Within r²SCAN, InAlTeO6 (P-31c) (at 600 K) is found to have a median mean free path of heat-carrying phonons of 27 nm, a median heat-carrier speed of 3.6 km s⁻¹ and a κ-weighted median phonon relaxation time of 6.8 ps.
Within r²SCAN+U, rhombohedral CrVF₆ (R3̄) (at 300 K) is found to have a phonon thermal conductivity of 13 W/m-K, an isotope-pure lattice thermal conductivity (LTC) of 13 W/m-K, a lattice thermal conductivity κL for 100 nm grains of 9.4 W/m-K, a lattice thermal diffusivity (D_lat) of 4.7 mm²/s, a volumetric heat capacity at constant volume of 2.78 MJ/(m³ K) and a heat-capacity-weighted anharmonic phonon linewidth as a percentage of frequency of 1.7.